{"formula": "amorphous In-Ga-O with In:Ga = 1:1", "case": "In atom (with a share of the trapped electrons; neighbours O at 2.05, 2.10 and 2.13 Å; nearest metal In at 2.75 Å; 1.56 Å from the defect) at an O vacancy with one H 2.5 Å away (charge -1; as H on metal; the missing O was bonded to 3 In; the metals nearest to the vacant site are In at 1.6 Å, In at 1.9 Å, In at 2.2 Å, Ga at 3.2 Å and In at 3.5 Å)", "xc": "r2SCAN ΔSCF", "remark": "not checked against measurements; a learned potential made the glass; metals trap two of the electrons, and in HSE06 such forms are almost never as stable as charge +1; without the cell's charged background, about 0.2 eV higher per unit of positive charge", "In 3d core-level shift (CLS) from the mean In binding energy in the pristine film [eV]": -0.55}
{"formula": "a-InGaZnO (In:Ga:Zn = 2:1:3)", "case": "In atom (neighbours O at 2.13, 2.16, 2.18, 2.23 and 2.26 Å; H at 1.96 Å; nearest metal Zn at 3.08 Å; 1.96 Å from the defect) at an O vacancy holding two H (charge 0; as two H on metals; the missing O was bonded to 3 In and 1 Zn; nearest metals In at 2.0 Å, In at 2.1 Å, Zn at 2.5 Å, In at 2.6 Å and Zn at 3.2 Å)", "xc": "LAK ΔSCF on r2SCAN geometries", "remark": "not checked against measurements; a learned potential made the glass", "In 3d core-level shift (CLS) from the mean In binding energy in the pristine film [eV]": 0.04}
{"formula": "amorphous In-Ga-Zn oxide (In:Ga:Zn = 10:1:1)", "case": "In atom (neighbours O at 2.03, 2.08, 2.10 and 2.12 Å; nearest metal In at 3.22 Å; 2.25 Å from the defect) at an O vacancy (charge +2; the missing O was bonded to 4 In; nearest metals In at 2.2 Å, In at 2.4 Å, In at 2.7 Å, In at 2.8 Å and In at 3.5 Å)", "xc": "HSE06 ΔSCF on r2SCAN geometries", "remark": "not checked against measurements; a learned potential made the glass; without the cell's charged background, about 0.2 eV higher per unit of positive charge", "In 3d core-level shift (CLS) from the mean In binding energy in the pristine film [eV]": 0.76}
{"formula": "a-InGaZnO (In:Ga:Zn = 4:1:1)", "case": "nearest metal to an H on metal at an O vacancy holding two H (charge 0)", "xc": "HSE06 ΔSCF on r2SCAN geometries", "remark": "not checked against measurements; a learned potential made the glass; some sites include a lasting rearrangement of the glass", "mean In 3d core-level binding-energy shift over 10 In sites (relative to the In mean in the defect-free film) [eV]": 0.00, "lowest In 3d binding energy shift among 10 In sites with respect to the In average in the defect-free film [eV]": -0.58, "In 3d binding energy minus its mean over In atoms in the defect-free film, highest of 10 sites where the atom in question is In [eV]": 0.34, "dispersion (1 s.d.) of indium 3d core-level shifts among the 10 such sites occupied by indium [eV]": 0.26, "In 3d XPS binding energy shift from the indium average of the defect-free film, mean of the 4 sites coordinated to 4 O and 1 H [eV]": 0.13, "In 3d XPS binding energy shift from the indium average of the defect-free film, mean of the 5 sites coordinated to 5 O and 1 H [eV]": -0.09}
{"formula": "amorphous In3GaZn2O8 capped with amorphous HfO2", "case": "In atom (bonded to 5 O at 2.05 to 2.34 Å and 1 F at 2.32 Å; bonded to the added F; 3.3 Å into the amorphous In3GaZn2O8 from the interface) at an O vacancy with added F (charge +1; 2.8 Å into the amorphous In3GaZn2O8 from the interface) in a stack", "xc": "PBEsol ΔSCF on HSE06 geometries", "remark": "atoms' shifts narrowly missed their lab check; one small model of the interface", "In 3d chemical shift relative to the same atom in the absence of the defect [eV]": 0.36, "initial-state contribution to the In 3d core-level shift relative to the same atom without the defect [eV]": 0.33, "contribution of final-state screening to the indium 3d XPS shift compared with the same atom without the defect [eV]": 0.03}
{"formula": "diamond-cubic Ge", "sg": "Fd-3m", "case": "In–N defect pair (In_Ge–N_Ge), at the measured lattice, charge 0, atom: In with 1 N at 2.34 Å and 3 Ge at 2.60 to 2.61 Å, part of the defect", "xc": "HSE06 ΔSCF on r2SCAN geometries", "remark": "such values missed their lab check, which had only other elements; one k-point can split like atoms by about 0.3 eV", "In 3d core-level binding energy shift relative to substitutional In on the Ge site in charge state -1 [eV]": 0.81}
{"formula": "amorphous In-Zn-O with In:Zn = 5:1", "case": "In atom (neighbours O at 2.06, 2.12, 2.14, 2.16 and 2.17 Å; nearest metal In at 3.19 Å), pristine structure from quench run 3", "xc": "LAK ΔSCF on r2SCAN geometries", "remark": "not checked against measurements; a learned potential made the glass", "In 3d core-level shift (CLS) from the mean In binding energy in the pristine film [eV]": -0.14}
{"formula": "amorphous In-Ga-Zn oxide (In:Ga:Zn = 1:1:2)", "case": "In atom (with a share of the trapped electrons; neighbours O at 2.07, 2.20, 2.23, 2.35 and 2.40 Å; nearest metal Zn at 3.02 Å; 1.93 Å from the defect) at an O vacancy (charge 0; the missing O was bonded to 2 In, 1 Ga and 1 Zn; nearest metals Ga at 1.6 Å, In at 1.9 Å, Zn at 2.3 Å, In at 2.7 Å and Ga at 3.0 Å)", "xc": "LAK ΔSCF on r2SCAN geometries", "remark": "not checked against measurements; a learned potential made the glass; includes a lasting rearrangement of the glass", "In 3d core-level shift (CLS) from the mean In binding energy in the pristine film [eV]": -0.29}
{"formula": "amorphous In-Zn-O with In:Zn = 1:2", "case": "In atom (with a share of the trapped electrons; neighbours O at 2.21, 2.24, 2.31 and 2.33 Å; nearest metal In at 3.16 Å; 3.2 Å from the defect) at interstitial H (charge -1; as a hydroxyl; nearest metals Zn at 2.2 Å, Zn at 2.4 Å, Zn at 2.5 Å, Zn at 2.5 Å and Zn at 2.6 Å)", "xc": "HSE06 ΔSCF on r2SCAN geometries", "remark": "not checked against measurements; a learned potential made the glass; it may ionize in a larger cell; metals trap two of the electrons, and in HSE06 such forms are almost never as stable as charge +1; includes a lasting rearrangement of the glass; without the cell's charged background, about 0.2 eV higher per unit of positive charge", "In 3d core-level shift (CLS) from the mean In binding energy in the pristine film [eV]": -0.69}
{"formula": "zinc-blende InP", "case": "C–Se defect pair (C_P–Se_P), charge 0, atom: In with 1 C at 2.20 Å, 2 P at 2.58 Å and 1 Se at 2.80 Å, 2.2 Å from the defect", "xc": "HSE06 ΔSCF on r2SCAN geometries", "remark": "such values missed their lab check, which had only other elements; one k-point can split like atoms by about 0.3 eV", "In 3d binding energy shift with respect to the pristine bulk [eV]": 0.04}
{"formula": "cubic ZnSe", "case": "In–H defect pair (In_Zn–H_i), charge 0, atom: In with 1 H at 1.81 Å and 4 Se at 2.63 to 2.84 Å, part of the defect", "xc": "PBEsol ΔSCF on r2SCAN geometries", "remark": "such values missed their lab check, which had only other elements", "In 3d core-level binding energy shift relative to substitutional In on the Zn site in charge state +1 [eV]": -0.99}
{"formula": "amorphous In-Zn-O with In:Zn = 2:1", "case": "In atom (neighbours O at 2.09, 2.11, 2.11, 2.16 and 2.36 Å; H at 1.98 Å; nearest metal Zn at 3.31 Å; 1.95 Å from the defect) at an O vacancy holding one H (charge +1; as H on metal; the missing O was bonded to 3 In and 1 Zn; nearest metals In at 1.9 Å, In at 2.3 Å, In at 2.3 Å, Zn at 2.7 Å and In at 3.3 Å)", "xc": "LAK ΔSCF on r2SCAN geometries", "remark": "not checked against measurements; a learned potential made the glass; without the cell's charged background, about 0.2 eV higher per unit of positive charge", "In 3d core-level shift (CLS) from the mean In binding energy in the pristine film [eV]": -0.40}